Computed values

Crystal & Space group & Functional & Result \\
\hline
K₂CoPdF₆ & P4/mmm & r2SCAN+U fit to orders, Monte Carlo & T_N from exchange constants fitted to spin-configuration energies 607 K \\
CeCoSi & P4/nmm & PBE & mean atomic volume 18.3 Å³ per atom \\
Ta₂ZnAl₃ & P6₃/mmc & r²SCAN & ρ_calc 9.26 g/cm^3; energy relative to the most stable decomposition products 27 meV atom⁻¹; cohesion energy 5.01 eV/atom; total density of states (TDOS) at EF 0.30 per eV per atom \\
CdPdO₂ & Pmna & r2SCANh & magnetic moment 0.00 μB per atom \\